Calculated properties

Task: estimate the DFT-r2SCAN result for MgAgBaF₆ (space group C2/m).
Answer: magnetic transition temperature from mean-field theory (MFT) 36 K, paramagnetic Curie–Weiss temperature -36 K, spin-wave bandwidth 19 meV, max. magnon speed 10 km s⁻¹ and minimum spin-wave velocity 0.47 km s⁻¹

Q: What does DFT-r2SCAN give for MgSiAsP (space group Cc)?
A: The linear pressure coefficient of Eg is -41.7 meV/GPa, the computed derivative of the band gap with respect to ln V is 2.98 eV, the computed dE_g^dir/d ln V is 2.98 eV and the bulk modulus of elasticity is 71.4 GPa.

Task: estimate the r²SCAN+rVV10 result for BiPS₄ (space group P2₁/c).
Answer: linear pressure coefficient of Eg -78.0 meV/GPa, computed derivative of the band gap with respect to ln V 1.40 eV, computed dE_g^dir/d ln V 1.03 eV and bulk modulus of elasticity 18.0 GPa

Task: estimate the r²SCAN+rVV10 result for NpAcTl₂Se₄ (space group P2/m).
Answer: electron band mass 1.40 m_0

Q: What does r²SCAN+rVV10 give for AgMg2GeTe4 (space group I-42m)?
A: The Im ε_inter at ħω = 0.5 eV is 0.00, the Im ε_inter at ħω = 0.75 eV is 0.00, the Im ε_inter at ħω = 1 eV is 0.18, the Im ε_inter at ħω = 1.25 eV is 4.4, the Im ε_inter at ħω = 1.5 eV is 4.8 and the Im ε_inter at ħω = 2 eV is 5.1.

Q: What does DFT-r2SCAN give for SnCuY₂ (space group P2₁/m)?
A: The volume is 24.8 A^3/atom.

Task: estimate the r²SCAN+rVV10 result for La₆SiSb₂S₃ (space group C2/m).
Answer: bulk modulus B0 68 GPa

Q: What does r²SCAN+U give for PaV3O6 (space group R3)?
A: The shortest V–O distance is 2.06 Å and the shortest Pa–O distance is 2.17 Å.

Task: estimate the DFT-r2SCAN result for Ni₃Ge₂ (space group R-3m).
Answer: electronic DOS at the Fermi energy 0.60 per eV per atom

Task: estimate the DFT-r2SCAN result for C15 Ir₂Lu (remark: metallic, and in good metals electrons carry most of the heat).
Answer: electronic thermal conductivity from the Wiedemann–Franz law at 300 K 9.7 W m⁻¹ K⁻¹, ratio of bulk to shear moduli (K/G) 2.23, P-wave velocity VP 4.50 km s⁻¹, shear wave velocity 2.38 km s⁻¹, average speed of sound 2.66 km s⁻¹, θD 306 K and minimum lattice thermal conductivity κ_min 0.77 W m⁻¹ K⁻¹

Q: What does r²SCAN+rVV10 give for AgLaSe₂ (space group Pm)?
A: The Ag 4d PDOS per atom integrated over occupied states is 9.8, the centre of gravity of the occupied Ag 4d states with respect to the top of the valence band is -3.84 eV, the La 5d PDOS per atom integrated over occupied states is 1.8, the La 4f PDOS per atom integrated over occupied states is 0.2, the centre of gravity of the occupied La 4f states with respect to the top of the valence band is -1.70 eV and the Se 4p PDOS per atom integrated over occupied states is 4.7.

Q: What does DFT-r2SCAN give for Ti2MoFe5B2 (space group P4/mbm)?
A: The average QTAIM atomic volume of Ti is 9.1 Å^3, the average QTAIM atomic volume of Mo is 13.8 Å^3, the average QTAIM atomic volume of Fe is 11.7 Å^3 and the average QTAIM atomic volume of B is 8.2 Å^3.